DFT results

Calculations on NbTiLu2O7 (Cm) with DFT-r2SCAN yield a mean Ti-site bond distance (CN = 4) of 1.897 Å.